First-principles data

tetragonal CuAl₂ in I4/mcm, Mn diffusing by the vacancy mechanism, on Al's site, paired with a vacancy of Al by PBEsol on r2SCAN geometries (remark: the same calculation in r2SCAN missed its lab check; an upper bound) => diffusion activation energy at constant vacancy concentration 0.62 eV
hydroxylated m-ZrO₂(-111) at a bridging OH coverage of 4.5 nm⁻², O atom (in C7H12HfNO; bonded to H and Hf, and to Zr of the surface; accepting an H bond from O) of the adsorbed product of the step O-Hf(C5H5)(NMe2)2* + H2O → O-Hf(C5H5)(NMe2)(OH)* + HNMe2 (earlier: HfCp(NMe2)3 binds at O-H and loses NMe2 as HNMe2), coverage 0.75 per nm² by HSE06 ΔSCF on r2SCAN+rVV10 geometries (remark: its lab check passed, but had no case like this; the product may have lower forms) => O 1s XPS peak position on a binding-energy scale zeroed at the adsorbate-free surface's vacuum level and calibrated with one measured line 536.72 eV, O 1s core-level shift with respect to the substrate line 2.09 eV
the reaction TiCpCl3* + AlI3* → TiCpCl2* + AlClI3* on Al-terminated Al3Ti(110) by optB88-vdW//rev-vdW-DF2 (remark: this method puts whole depositions too far uphill; a bond is so stretched that an adsorbate may be little more than its pieces) => energy change of the surface reaction, each species adsorbed on its own -0.17 eV
Si dangling bond, Si_3 backbonds, near the SiO₂/Si₀.₇₅Ge₀.₂₅(001) interface with Si₀.₇₅Ge₀.₂₅ pseudomorphic to Si, 0.8 Å into the Si0.75Ge0.25 from interface 2, total charge 0, reaction: Si• + NH3 → Si-NH2 + H by HISS (remark: one path at one site in one model; the bonds that change differ from those named; the released atom ends up bonded, not free; not checked against measurements) => E_IS relative to neutral DB + NH₃(g) -0.35 eV, E_TS relative to neutral DB + NH₃(g) 1.53 eV
wurtzite Al₀.₇₅Sc₀.₂₅N with 8.33% Ti on the cation sublattice and 8.33% C on the anion sublattice, stress-free, one quasi-random Al32Sc12Ti4C4N44 cell by r2SCAN+rVV10 => effective coordination number around Al 4.0, mean bond length of aluminum atoms 1.911 Å, effective coordination number around Ti 4.0, mean bond length of titanium atoms 1.956 Å, effective coordination number around Sc 4.1, mean bond length of scandium atoms 2.090 Å
non-crystalline InGaZnO₄ formed by cooling at 270 kelvin per picosecond, Ga atom (neighbours O at 1.82, 1.84, 1.87 and 1.94 Å; nearest metal Zn at 3.15 Å), defect-free, quenched sample 7 by r2SCAN ΔSCF (remark: not checked against measurements; a learned potential made the glass) => Ga 2p core-level binding energy shift relative to the Ga average in the defect-free film 0.05 eV
CO₂ on Co(0001) by rev-vdW-DF2 (remark: this method missed its lab check) => adsorption energy E_ads (negative = bound) -0.16 eV, energy of formation from H₂O(g), CH₄(g) and H₂(g) 1.83 eV
Re substitutional at the W site of freestanding single-layer WSi₂N₄ by rev-vdW-DF2 (remark: depends on the cell's size; such values missed their lab check) => ε(+1/0) − E_v 1.51 eV, E_c − ε(+1/0) 0.56 eV, vacuum-referenced (+1/0) charge transition level -3.83 eV
gas-phase reaction GaCl2(iPr-amd) → GaCl2 + iPr-amd, iPr-amd: N,N'-diisopropylacetamidinato by a collision-limit estimate on ωB97M(2)//PBE0-D3(BJ) (remark: not checked against measurements) => log₁₀ of the upper-bound high-pressure-limit rate coefficient in s⁻¹ at 200 °C -26.7, log₁₀ of the upper-bound high-pressure-limit rate coefficient in s⁻¹ at 300 °C -18.4, log₁₀ of the upper-bound high-pressure-limit rate coefficient in s⁻¹ at 400 °C -12.6
bixbyite In2O3 in Ia-3, P on O's site, in its lowest form at each charge by DD-r2SCAN (remark: not checked against measurements) => trace of the relaxation volume tensor for q = +1, E_F at the VBM 15.5 Å^3, relaxation volume in charge state +1 with the Fermi level at the conduction band minimum 21.2 Å^3, biaxial strain coefficient of the defect formation energy ((001) plane, tensile positive), lowest value over all orientations, charge state +1, Fermi energy at the valence-band edge -293 meV/%, biaxial strain coefficient of the defect formation energy ((001) plane, tensile positive), highest value over all orientations, charge state +1, Fermi energy at the valence-band edge 21 meV/%, lowest slope of formation energy vs. tensile strain among defect orientations, uniaxial stress along [110], charge +1, Fermi level at the valence band maximum -152 meV/%, upper limit over orientations of the formation energy vs. tensile strain slope, uniaxial stress along [110], charge +1, Fermi energy at the valence band edge 43 meV/%
an isolated pair of neutral Mn atoms, lowest electronic state found, spin-unrestricted by scalar-relativistic r2SCAN (remark: spin-contaminated, so the true ground state's may differ) => difference between the numbers of majority- and minority-spin electrons at 2.4 Å 10
wurtzite AlN with 41.7% Sc on the cation sublattice, the Sc atoms filling neighboring basal planes in turn, stress-free, Al28Sc20N48 cell, lowest unconstrained path found for polarization reversal in 48 formula units by r2SCAN+rVV10 (remark: not checked against measurements; its saddle is one of uniform reversal) => barrier height for polarization switching 47.2 meV per formula unit
aqueous process that converts HF + Ga(OH)₂(OGaF₂(H₂O))(H₂O) to GaF₃(H₂O) + Ga(OH)₃(H₂O), undissociated molecules at 1 mol/L in pure water, no explicit solvent by LC-ωPBE-D3(BJ)/SMD//B3LYP-D4 (remark: checked against only a few measurements; the continuum hydrates HF too weakly) => Gibbs free energy change for the reaction at 25 °C 6.9 kJ/mol
N-terminated ε-TaN(10-11) with one Ta atom 0.6 Å below the surface replaced by C, C relaxes off the site by r2SCAN+rVV10 on rescaled rev-vdW-DF2 geometries (remark: the same calculation in rev-vdW-DF2 missed its lab check on pure metals) => energy cost of replacing one tantalum atom by carbon, relative to gaseous CH₄ less 2 H₂ and to solid tantalum 4.07 eV
Gd,Nb:HfO₂, orthorhombic Pbcn, 6.25% Gd + 6.25% Nb on cation sites, stress-free, one quasi-random Hf28Gd2Nb2O64 cell by GGA-PBEsol (remark: not checked against measurements; 4f levels left out) => calculated bandgap (counting any defect levels) 3.6 eV
monoclinic YAl₃N₄ in Cm, Ru_Y defect, an ordered alloy by r²SCAN => Bader charge of the Ru atom in charge state +2 1.36 e, Bader charge of the Ru atom in charge state +1 1.14 e, Bader charge of the Ru atom in charge state 0 0.93 e
CoSi2 in Fm-3m, fluorite-type structure, under a constant hydrostatic pressure of 4 GPa, in tension along [100], other stresses relaxed, stress and strain counted from the hydrostatic state by r²SCAN (remark: run without spin, though a magnetic state lies lower at the highest stress; past the first instability in r2SCAN) => [010] lateral strain at a longitudinal tensile strain of 30% -7.9 %, [010] lateral strain at a longitudinal tensile strain of 32.5% -8.2 %, [010] lateral strain at a longitudinal tensile strain of 35% -8.5 %, [010] lateral strain at a longitudinal tensile strain of 37.5% -8.8 %, [010] lateral strain at a longitudinal tensile strain of 40% -9.1 %, [010] lateral strain at a longitudinal tensile strain of 42.5% -9.3 %
scission of SiHF* into SiF* and H* on the (100) face of the δ phase of Ni₂Si terminated by Ni (axes b < a < c) by harmonic transition-state theory on r2SCAN+rVV10//rev-vdW-DF2 (remark: the same calculation in rev-vdW-DF2 missed its lab check on barriers) => decadic logarithm of the forward rate coefficient in s⁻¹ at 200 °C 9.6, decadic logarithm of the forward rate coefficient in s⁻¹ at 300 °C 10.4, decadic logarithm of the forward rate coefficient in s⁻¹ at 400 °C 10.9, log10 of the backward rate constant in site⁻¹ s⁻¹ at 300 °C and unit coverages 13.1
free pair of neutral platinum atoms, lowest electronic state found, head-on collision, by centre-of-mass energy by scalar-relativistic CCSD(T) (remark: not checked against measurements) => distance of closest approach at 300 eV 1.020 Å
reaction Ni(dmap)2* → Ni(dmap)* + dmap* on Al/Ni-terminated NiAl(110), dmap: 1-dimethylamino-2-propoxide by RPBE//rev-vdW-DF2 (remark: the barrier may be far too high, as the path may not begin at the reactant's lowest pose; DFT didn't follow the whole path) => intrinsic activation energy of the surface step, from the adsorbed reactant 0.78 eV, apparent activation energy relative to the gas-phase reactant 0.49 eV
reaction MoH2(EtCp)2(g) + 2 NH3(g) → Mo(s) + 6 C2H4(g) + 2 HCN(g) by rev-vdW-DF2 (remark: this method missed its lab check, putting depositions too far uphill) => electronic energy of reaction 6.58 eV, ΔG at 200 °C with each gas at 1 bar 2.01 eV, ΔG at 300 °C with each gas at 1 bar 1.14 eV, ΔG at 400 °C with each gas at 1 bar 0.29 eV
zb-GaN:Zn,Si with Zn on 16.7% and Si on 16.7% of cation sites, stress-free, one quasi-random Ga32Zn8Si8N48 cell by r2SCAN+rVV10 => effective coordination number around Ga 3.9, mean bond length of gallium atoms 1.937 Å, effective coordination number around Si 3.9, mean bond length of silicon atoms 1.770 Å, effective coordination number around Zn 3.9, mean bond length of zinc atoms 2.005 Å
a-SiO₂ with a surface OH coverage of 4.1 per nm², reaction [C2H2N3]* + MoO2Cl2 → Cl* + [C2H2N3]MoO2Cl at a full inhibitor layer of 1,2,4-triazole (bound by triazole + OH* → C2H2N3* + H2O; 3.4 per nm²), less one molecule per cell,, 1.45 nm² cell, gas at 10 Pa by transition-state theory on optB88-vdW//r2SCAN+rVV10 (remark: not checked against measurements; one patch of a glass that a learned potential made; the slab has a lower form; with estimated vibrations) => decadic logarithm of the rate coefficient in s⁻¹ for reaction out of the adsorbed state at 400 °C 4.7
a-In-Ga-Zn-O (In:Ga:Zn = 10:1:1) containing an H_i defect, mean over samples by DD-PBE0 (remark: a learned potential made the glass; not checked against measurements; some of its traps are shallow in r2SCAN, and may ionise in a larger cell) => (+1/-1) charge transition level below the conduction band minimum, between the most stable site of each charge state -0.81 eV
4H-SiC, B_Si–V_C pair, 4H polytype, charge -1, C1 symmetry by PBEsol at r2SCAN's lattice => average distance between the defect B atom and 3 neighboring C atoms 1.631 Å
N on O's site in amorphous In-Ga-Zn oxide (In:Ga:Zn = 5:1:6), at an O site originally bonded to Zn at 1.99 Å, In at 2.05 Å, Zn at 2.12 Å, In at 2.31 Å, Fermi level at the conduction band minimum, against ½N2 and ½O2 by HISS (remark: a learned potential made the glass; not checked against measurements, and a related check on crystals missed; a single hole may be bound too weakly; one site in one model) => formation energy in charge state 0 4.45 eV
amorphous multicomponent oxide with In, Ga and Zn cations in a mole ratio of 1:1:2, Zn atom (bonded to 4 O; 2.96 Å from the defect) at interstitial H (charge -1; as a hydroxyl; nearest metals Ga at 2.4 Å, In at 2.7 Å, In at 2.8 Å, Zn at 3.0 Å and In at 3.0 Å) by r²SCAN (remark: not checked against measurements; a learned potential made the glass; it may ionize in a larger cell; metals trap two of the electrons, and in HSE06 such forms are almost never as stable as charge +1; includes a lasting rearrangement of the glass; without the cell's charged background, about 0.2 eV higher per unit of positive charge; with the core hole its sign may differ) => Zn 1s binding energy shift without final-state effects, relative to the Zn average in the defect-free film 0.06 eV, initial-state ΔBE(Zn 1s) vs. the same atom without the defect 0.42 eV
gaseous CuCp(OH), name: (cyclopentadienyl)(hydroxo)copper by ωB97M-V//ωB97X-D3(BJ) => carbon 2p content of the orbital vacated by vertical electron removal 79 %, copper 3d content of the orbital vacated by vertical electron removal 18 %, rms radius of the orbital vacated by ionization without geometry relaxation 1.8 Å
gas-phase dissociation GaCl2(NSi2H6)⁺ → GaCl2 + NSi2H6⁺ (rearranged) by ωB97M-V//ωB97X-D3(BJ) (remark: not checked against measurements) => dissociation energy D_0 0.23 eV
organosilicate glass (SiCOH) with one methyl group to three Si (modelled as Si30C10O55H30), reaction Si-O + H2O → Si-OH + H-O of one molecule with one Si-O bond, at one 1.62 Å bond picked as typical, with the attacked Si bonded to 4 O, and the leaving O to 2 Si at an angle of 132° to the bond, in the product by r2SCAN+rVV10 (remark: the glass is a bond-switching model) => net Bader charge of the silicon atom under attack 3.26 e, q_Bader(leaving O) -1.50 e, Bader charge on the O atom of the molecule -1.49 e, QTAIM charge of the transferred H atom 0.69 e
solid Zn(tmeda)(C3H9SiTe)2 (C3H9SiTe has SMILES C[Si](C)(C)[Te-]), molecular crystal, space group P21/c, 4 formula units per primitive cell, an ordered model of a disordered crystal by rev-vdW-DF2 (remark: this method missed its lab check on differences between like compounds; this functional's sublimation energies depend on the pseudopotentials) => vibrationless sublimation energy Δ_subE at 0 K 141.6 kJ/mol, enthalpy of sublimation at 298 K, estimated as the static sublimation energy minus 2RT 136.6 kJ/mol, ΔE (crystal → unrelaxed gas-phase molecules) 147.2 kJ/mol, conformational energy change from the in-crystal to the relaxed gas-phase geometry -5.7 kJ/mol
hexane adsorbed on hydroxylated α-Al2O3(0001), with 15.3 bridging OH per nm², coverage 0.73 per nm², intact by r2SCAN+rVV10 => surface deformation energy 0.00 eV, energy cost of distorting the adsorbate from its free geometry to its adsorbed geometry 0.01 eV, interaction energy of the deformed adsorbate and surface -0.62 eV, non-local dispersion part of the adsorption energy -0.39 eV